{"formula": "SiHI₂ adsorbed on Si-terminated IrSi(011) (axes b < a < c) precovered with 8.9 Cl per nm²", "case": "periodic surface cell of 1.57 square nanometres", "xc": "RPBE//rev-vdW-DF2", "remark": "the same calculation in rev-vdW-DF2 missed its lab check on clean surfaces", "formation energy (against HI(g), SiH4(g) and H2(g)) [eV]": -0.23}
{"formula": "O monovacancy close to the am-Al₂O₃/beta-Ga₂O₃(2̄01) heterointerface", "case": "d = 3.1 Å from interface 1 into a-Al₂O₃, local coordination 3 × Al", "xc": "HISS", "remark": "one site in one model; shallow levels aren't counted; a lower structure may be missing", "stable charge across the gap of β-Ga2O3 [e]": 2}
{"formula": "hydroxylated α-cristobalite SiO₂(101) (single silanols, 4.9 OH/nm²)", "case": "reaction O-Si(OMe)3* + H2O → O-Si(OH)(OMe)2* + MeOH (co-reactant's ligand exchange; following O-H* + Si(OMe)4 → O-Si(OMe)3* + MeOH; the grafted Si is bonded to one O of the surface), computational cell spanning 1.63 nm^2", "xc": "transition-state theory on HSE06-D3(BJ)//r2SCAN+rVV10 with a ωB97M-V cluster correction", "remark": "r2SCAN+rVV10 missed its lab check on barriers; a higher saddle may lie on the way", "log10 of the rate constant of crossing the barrier in s⁻¹ (from the adsorbed state, 300 °C)": -0.7, "log10 of the rate constant of crossing the barrier in s⁻¹ (from the adsorbed state, 400 °C)": 0.9}
{"formula": "clean InP(110) surface after uptake of 8.2 O atoms/nm²", "case": "removal of one surface atom as PO(g), in-plane supercell area: 1.47 nm2", "xc": "r2SCAN+rVV10", "remark": "not checked against measurements; a rebuilt layer, which a real surface needn't reach; an upper bound", "removal energy (at the easiest site found, with any ligands taken from the surface) [eV]": 5.02}
{"formula": "rearranged form of amorphous Al2O3 with F", "case": "recoil ejection of F from the surface, kick along the outward normal to the F atom, which has 2 F-Al bonds to the surface and lies 1.58 Å below the highest atom, 1.11 nm² cell at 0 K, one trajectory after a recoil of 9.44 eV", "xc": "r2SCAN molecular dynamics", "remark": "a learned potential made the glass", "gain in potential energy (at 60.2 fs) [eV]": 7.52}
{"formula": "amorphous Ga-Zn oxide (Ga:Zn = 2:1)", "case": "O atom (bonded to 2 Ga and 1 Zn at 1.83 to 2.09 Å), defect-free, quenched sample 8", "xc": "LAK on r2SCAN geometries", "remark": "such values missed their lab check; a learned potential made the glass", "quadrupole coupling C_Q of ¹⁷O [MHz]": -4.38}
{"formula": "amorphous indium zinc oxide with an atomic In:Zn ratio of 5:1", "case": "In atom (bonded to 5 O; to 6 O without the defect; 2.07 Å from the defect) at an O vacancy (charge 0; the missing O was bonded to 3 In; nearest metals In at 1.7 Å, In at 1.8 Å, In at 2.1 Å, In at 3.5 Å and In at 3.8 Å)", "xc": "LAK on r2SCAN geometries", "remark": "such values missed their lab check, which had only other elements; a learned potential made the glass; it may ionize in a larger cell", "quadrupole coupling C_Q of ¹¹⁵In [MHz]": 200}
{"formula": "SiMe3(OH) adsorbed on bare monoclinic ZrO2(-111)", "case": "coverage 0.75 per nm², intact", "xc": "HSE06-D3//r2SCAN+rVV10", "remark": "not checked against measurements; at best metastable, as a reacted form is lower in r2SCAN+rVV10", "adsorption energy (negative if bound) [eV]": -1.85}
{"formula": "Cu2O", "sg": "Pn-3m", "case": "Mg on Cu's site next to Mg on Cu's site, charge +2, atom: Mg with 4 O at 2.00 to 2.03 Å, part of the defect", "xc": "r2SCAN ΔSCF", "remark": "such values missed their lab check, which had only other elements; the frozen core may make Mg's shifts 10 to 20% too large", "core-level Mg 2p binding-energy shift (relative to Mg on Cu's site at charge +1) [eV]": 0.78, "initial-state part of the Mg 2p shift (relative to Mg on Cu's site at charge +1) [eV]": 0.85, "final-state (screening) part of the Mg 2p shift (relative to Mg on Cu's site at charge +1) [eV]": -0.07}
{"formula": "perovskite-type SrTiO₃/BaZrO₃ superlattice with (111) interfaces", "case": "layering 2/2 (cation planes), stress-free, SG P1, pseudocubic frame with a ≤ b ≤ c, single-domain, 0 K, clamped lattice", "xc": "r2SCAN+rVV10 with PBEsol's Born charges and ε∞", "remark": "this method missed its lab check; functionals disagree on how polar it is; the cell is polar, so this may be a frozen ferroelectric's response; omits the quantum motion that keeps real SrTiO3 non-polar", "permittivity between fields of ±1 MV/cm (normal to the layers)": 109, "polarization induced by 1 MV/cm (normal to the layers, in the stiffer sense) [μC/cm²]": 9.38, "energy density stored at 1 MV/cm (normal to the layers, in the stiffer sense) [J/cm³]": 4.52, "polarization induced by 1 MV/cm (normal to the layers, in the softer sense) [μC/cm²]": 9.80, "energy density stored at 1 MV/cm (normal to the layers, in the softer sense) [J/cm³]": 4.77}
{"formula": "beta-Ga₂O₃", "sg": "C2/m, No. 12", "case": "Hf_Ga-V_O, on the 6-fold O-coordinated Ga site (mean Ga–O 2.00 Å) and the 4-fold Ga-coordinated O site (mean O–Ga 2.01 Å), magnetic moment 1 μB in the +2 charge state and 0 μB in the +1 state, metastable configuration for charges +2 and +1", "xc": "HISS", "remark": "one charge is never the lowest (negative U); the pair isn't bound at some charges; from an extrapolated curve; such barriers missed their lab check, and real ones can be far lower", "classical capture barrier from the configuration-coordinate curves (electron capture at charge +2) [eV]": 0.25}
{"formula": "the reaction CH2C* → CH2* + C* on Ir(100)", "xc": "rev-vdW-DF2", "C-C distance in the transition state (breaking bond) [Å]": 1.82, "magnitude of the transition state's imaginary frequency (rigid slab) [cm-1]": 502, "net Bader charge on the adsorbate in the transition state [e]": -0.56, "zero-point correction to the forward barrier [eV]": -0.09}